DFT results

Q: What does r2SCAN give for Zr2N [P4_2/mnm, No. 136] (face: (1 1 1))?
A: The surface energy of the lowest termination of (111) is 1.85 J/m² and the work function of the lowest termination of (111) is 4.05 eV.

Q: What does r2SCAN give for KBiO3 [Fd-3m] (face: (1 1 1))?
A: The surface energy of the lowest termination of (111) is 0.24 J/m².